Calculations on W6Si3C2N (space group P2) (-0.5% biaxial strain in the (001) plane) with SCAN yield a density of states within about 0.4 eV of the Fermi level of 0.438 states/eV per atom. Calculations on InAg3Se2 (space group R32, No. 155) (at the lattice parameters of Ag3AuSe2) with GGA-PBEsol yield a density of states within about 0.2 eV of the Fermi level of 0.604 states/eV per atom.